Computed values

crystal & case & functional & remark & result \\
\hline
dissociation of adsorbed CH$_3$C(CH$_2$)NCHC into CH$_3$C(CH)NCHC* and H* on Si-terminated CoSi$_2$(111) & - & rev-vdW-DF2 & not checked against measurements & reaction energy relative to isolated adsorbed species, without coadsorbate interactions -0.42 eV \\
the reaction SiH3N(C(CH3)(NCH3))(CH3)* → Me-amd* + SiH3* on Ni/Si-terminated NiSi(111) & Me-amd: N,N'-dimethylacetamidinate & RPBE//rev-vdW-DF2 & not checked against measurements & reaction energy relative to isolated adsorbed species, without coadsorbate interactions -0.95 eV \\
W native oxide, modeled as a-WO$_3$ with 4.1 OH/nm² & reaction O-H* + Mo(NtBu)2(NMe2)2 → O-Mo(NtBu)(NHtBu)(NMe2)2* (Mo(NtBu)2(NMe2)2 = bis(tert-butylimido)bis(dimethylamido)molybdenum), 1.46 nm² supercell & optB88-vdW//r2SCAN+rVV10 & not checked against measurements; one patch of a glass that a learned potential made & energy change of reaction from isolated reactants to adsorbed products -2.08 eV \\
methylated amorphous SiO2 (a model of SiOCH), with 2.8 Si-CH3 and 1.4 OH per nm² & reaction O-H* + Ru(EtCp)(dmpd) → O-Ru(EtCp)* + Hdmpd (Ru(EtCp)(dmpd) = (2,4-dimethylpentadienyl)(ethylcyclopentadienyl)ruthenium) at a full inhibitor layer of butylphosphonic acid (bound by BuPO3H2 + OH* → PC4H10O3* + H2O; 0.7 per nm²), 1.45 nm² cell & ωB97M-V//r2SCAN+rVV10 & not checked against measurements; one patch of a glass that a learned potential made; the slab may have a lower form & energy change of reaction from isolated reactants to adsorbed products 0.48 eV; reaction energy to the fully separated products, referenced to the separated reactants 1.58 eV \\
Si(111), with one F on each top Si atom & etch step (*Si)2SiF2 + HF(g) → (*Si)SiF3 + *SiH (HF breaking the Si-Si back bond; once the site has reacted with 1 F2), 1.15 nm² cell & RPBE//r2SCAN+rVV10 & not checked against measurements; an adsorbed atom starts beneath the surface; other bonds change too & energy of the product relative to the separated reactants -0.68 eV \\
MoN(CO)* → Mo(CO)* + N* on the Mo/N-terminated β-Mo$_2$N(001) surface & - & rev-vdW-DF2 & this method puts whole depositions too far uphill & reaction energy relative to isolated adsorbed species, without coadsorbate interactions 0.17 eV \\
LaAlO$_3$ in the amorphous state & reaction La-O + H2O → La-OH + H-O of one molecule with one La-O bond, single typical site, bond length 2.5 Å, first shell of target La: 8 O, of leaving O: 1 Al and 3 La, angles to the bond at O: 92°, 98°, 104° & rev-vdW-DF2 on r2SCAN+rVV10 geometries & the same calculation in r2SCAN+rVV10 missed its lab check on reaction energies; a learned potential made the glass; other bonds change too; the search is unsure in glasses with a metal; the attacked bond doesn't fully break & Δ$_r$E relative to the infinitely separated molecule and glass, negative if exoergic -0.12 eV \\
TiN(111) with a full monolayer of O at the next-layer N lattice sites and 1/3 ML H bonded to O & reaction butanal → C4H7O* + H* (by C-H scission), 0.93 nm² supercell & RPBE//r2SCAN+rVV10 & not checked against measurements & energy change of reaction from isolated reactants to adsorbed products 2.80 eV \\
conversion of adsorbed CoCl$_2$ and adsorbed zinc into adsorbed CoCl and adsorbed ZnCl on Co(0001) & - & r2SCAN+rVV10//rev-vdW-DF2 & this method puts whole depositions too far uphill & reaction energy relative to isolated adsorbed species, without coadsorbate interactions 0.13 eV \\
amorphous Si3N4 with 4.3 NH2 and 4.3 NH per nm² & reaction [C2H3O2]* + HfCp(OMe)3 → OMe* + [C2H3O2]Hf(C5H5)(OMe)2 (HfCp(OMe)3 = (cyclopentadienyl)trimethoxohafnium) at a full inhibitor layer of acetic acid (bound by AcOH + NH2* → C2H3O2* + NH3; 4.3 per nm²), 1.16 nm² cell & optB88-vdW//r2SCAN+rVV10 & not checked against measurements; its edge-sharing tetrahedra may be unusually reactive; one patch of a glass that a learned potential made; the slab has a lower form & reaction energy to the fully separated products, referenced to the separated reactants -0.30 eV \\
the reaction OCHNCHO* + O* → OCHNCO* + OH* on Cu(111) & - & r2SCAN+rVV10//rev-vdW-DF2 & not checked against measurements & reaction energy relative to isolated adsorbed species, without coadsorbate interactions 0.36 eV \\
the reaction SiI2OC(CH3)(CHC(CH3)(O))* → acac* + SiI2* on Si-terminated PtSi(011) (axes b < a < c) & acac: acetylacetonate & rev-vdW-DF2 & not checked against measurements & reaction energy relative to isolated adsorbed species, without coadsorbate interactions 0.74 eV \\
the reaction CH3NC* → CH2NC* + H* on Al/Rh-terminated RhAl(110) & - & rev-vdW-DF2 & not checked against measurements & reaction energy relative to isolated adsorbed species, without coadsorbate interactions 0.62 eV \\
reaction Mo(C6H6)2* → Mo(cyclo[CCHCHCHCHCH])(C6H6)* + H* on Mo(110) & - & rev-vdW-DF2 & this method puts whole depositions too far uphill & reaction energy relative to isolated adsorbed species, without coadsorbate interactions -3.58 eV \\
clean Ru(0001) & reaction [C2H5O]* + Ru(PhEt)(Et-chd) → [C2H5O]Ru(PhEt)* + Et-chd (Ru(PhEt)(Et-chd) = (1-ethyl-1,4-cyclohexadiene)(ethylbenzene)ruthenium) at a full inhibitor layer of ethanol (bound by EtOH → C2H5O* + ½ H2; 5.7 per nm²), 1.57 nm² supercell & rev-vdW-DF2//r2SCAN+rVV10 & not checked against measurements & reaction energy to the fully separated products, referenced to the separated reactants 2.83 eV \\
Hf–N(CH$_3$)$_2$ bond cleavage, Hf(N(CH$_3$)$_2$)* → Hf* + N(CH$_3$)$_2$*, on Hf/N-terminated HfN (100) & - & optB88-vdW//rev-vdW-DF2 & this method puts whole depositions too far uphill; the program warned about an electronic state & reaction energy relative to isolated adsorbed species, without coadsorbate interactions 0.85 eV \\
reaction SiN(CH3)2* + H* → HN(CH3)2* + Si* on Mo/Si-terminated tetragonal MoSi2(110) & - & RPBE//rev-vdW-DF2 & not checked against measurements & reaction energy relative to isolated adsorbed species, without coadsorbate interactions -0.48 eV \\
reaction AlH$_3$Cl* + TiCl$_3$* → TiHCl$_3$* + AlH$_2$Cl* on the Al-terminated Al$_3$Ti(110) surface & - & r2SCAN+rVV10//rev-vdW-DF2 & this method puts whole depositions too far uphill; may include the slab's own magnetism & reaction energy relative to isolated adsorbed species, without coadsorbate interactions -0.40 eV \\
a-MoO$_3$ surface (4.1 OH nm⁻²) representing the native oxide of molybdenum & reaction O-H* + Ru(tmm)(CO)3 → O-Ru(CO)3(tmm·H)* (Ru(tmm)(CO)3 = tricarbonyl(trimethylenemethane)ruthenium) at a full inhibitor layer of 3-hexyne (bound by hexyne + H* → C6H11*; 2.7 per nm²), less one molecule per cell,, 1.46 nm² supercell & r2SCAN+rVV10 & not checked against measurements; a surface atom is drawn up, over an unknown barrier; one patch of a glass that a learned potential made & energy change of reaction from isolated reactants to adsorbed products -0.35 eV \\
surface reaction CH$_2$N(a) → CH$_2$(a) + N(a) on the Si termination of TiSi(210) (unit cell axes b < c < a) & - & RPBE//rev-vdW-DF2 & not checked against measurements & reaction energy relative to isolated adsorbed species, without coadsorbate interactions -0.28 eV \\
otherwise clean (10-10)-oriented GaN surface & reaction In(CH3)3(g) + NH2* → NH(In(CH3)2)* + CH4(g) (exchange with a surface group; the two bonds swap partners) at a surface Ga atom, H bonded to a neighbouring N, A = 1.32 nm² per cell & rev-vdW-DF2//r2SCAN+rVV10 & not checked against measurements; other bonds change too & reaction energy with both reactants and products at infinite separation -2.14 eV; reaction energy from separated reactants to adsorbed products, before desorption -2.21 eV; desorption energy of the volatile product 0.08 eV \\
OH-terminated amorphous TiO$_2$ (4.1 groups/nm²) bearing O-Ru(PhEt)(Et-chd·H)* formed from Ru(PhEt)(Et-chd) and O-H* & reaction Ru(PhEt)(Et-chd·H)* + H2 → RuH(PhEt)(Et-chd·H)* + H* (with that H on an atom that held the fragment), 1.46 nm² supercell & HSE06-D3(BJ)//r2SCAN+rVV10 & not checked against measurements; a product has no bond to the surface, and might desorb; one patch of a glass that a learned potential made; other bonds change too; the precursor's own reaction is doubtful & energy change of reaction from isolated reactants to adsorbed products -0.36 eV \\
reaction Al(CH3)2(Cp)* → Al(CH3)(Cp)* + CH3* on Al/Ni-terminated NiAl(110) & - & r2SCAN+rVV10//rev-vdW-DF2 & this method puts whole depositions too far uphill & reaction energy relative to isolated adsorbed species, without coadsorbate interactions 0.30 eV \\
NHNH(ads) → 2 NH(ads) on Rh(111) & - & r2SCAN+rVV10//rev-vdW-DF2 & not checked against measurements; the slab's lower magnetic state isn't used & reaction energy relative to isolated adsorbed species, without coadsorbate interactions -1.88 eV \\